- ZrCd3 (I4/mmm): DFT-PBE average DOS within approximately ±0.2 eV of the Fermi level 0.476 states/eV per atom
- monoclinic MoMnN (C2/c, #15): DFT-PBE net magnetization 0.30 μB per atom